First-principles data

Q: What does r2SCAN give for an In<sub>2</sub>Se(001) slab [Cmcm] (slab thickness = 6.0 Å)?
A: The D(E) averaged from about 0.2 eV below to about 0.2 eV above E<sub>F</sub> is 0.354 states/eV per atom.

Task: estimate the HSE06 result for the Hf<sub>Ta</sub> defect (next to 2 Mo, 2 Ta and 4 W) in Ta<sub>3</sub>W<sub>3</sub>Mo<sub>2</sub> [Amm2] (substitution level 1/12).
Answer: D(E) averaged from about 0.4 eV below to about 0.4 eV above E<sub>F</sub> 0.561 states/eV per atom

Q: What does r2SCAN give for the Si<sub>In</sub> defect in TlSe-type InGaTe<sub>2</sub> [I4/mcm] (substitution level 1/8) (remark: doubtful: the cell's symmetry or starting geometry may have kept it from a lower structure)?
A: The ΔE<sub>sub</sub> is 2.86 eV.

Task: estimate the PET-OMat-S (machine-learned potential) result for GaAlAsSb [Pmc2<sub>1</sub>].
Answer: heat of formation -0.25 eV atom⁻¹

Task: estimate the r2SCAN result for the In<sub>Al</sub> defect in MgZnGaAl<sub>2</sub> [I4mm] (substitution level 1/10).
Answer: ΔE<sub>sub</sub> 0.41 eV

Task: estimate the HSE06 result for MoPt<sub>4</sub> [I4/m] (remark: doubtful: it includes the strain energy of another functional's geometry).
Answer: heat of formation -0.31 eV atom⁻¹

Q: What does r²SCAN+D3(BJ) give for Bi<sub>5</sub>SbTe<sub>9</sub> [Cm]?
A: The volume per atom is 34.8 A^3/atom.

Task: estimate the r²SCAN+rVV10 result for the neutral V<sub>Sc</sub> defect in Sc<sub>2</sub>IrNi<sub>3</sub> [R-3m] (cell size N<sub>atoms</sub> = 24).
Answer: D(E) averaged from about 0.4 eV below to about 0.4 eV above E<sub>F</sub> 0.836 states/eV per atom